With r²SCAN+rVV10, we obtain for the band of the bend of OH bonded to Hf (one mode per cell) at the reacting site before the step O-Hf(C5H5)(NMe2)(OH)* + H2O → O-Hf(C5H5)(OH)2* + HNMe2 (earlier: HfCp(NMe2)3 binds at O-H and loses NMe2 as HNMe2, then H2O replaces the grafted group's NMe2 with OH, releasing HNMe2) on (101) surface of α-cristobalite SiO2 with 4.9 Q³ silanols/nm² (1.6 nm² cell) (remark: such values missed their lab check in r2SCAN+rVV10; less sure, as it couples to atoms that were held) a harmonic vibrational wavenumber ν̃ of 741 cm^-1 and a vibrational wavenumber in the harmonic approximation with hydrogen exchanged for deuterium of 533 cm^-1.